Calculated properties

* thermally activated atomic layer deposition of TaSi2 on the Si termination of TaSi2(10-12) by alternating exposure to Ta[N(CH3)2]5 and then Si3H8, doses: 10 Pa for 2 s then 100 Pa for 10 s, with 5 s purges: a mean-field microkinetic model on optB88-vdW//rev-vdW-DF2 (worse than guessing on published processes) (remark: this model missed its lab check; the model has no sink for the precursor's carbon, so any that stays limits growth; saturation is unsure, as dense layers rebuild the surface; no growth of TaSi2, with solid SiC favoured; that may be false, as this functional puts deposition too far uphill; not yet steady) net growth per cycle (GPC) of Si at 400 °C 0.0078 atoms/nm², net growth per cycle (GPC) of Ta at 400 °C 0.00 atoms/nm²